Computed values

Compound; Symmetry; Functional; B_0 [GPa]
Ni6Sn2Sb; I4mm; r²SCAN+rVV10; 133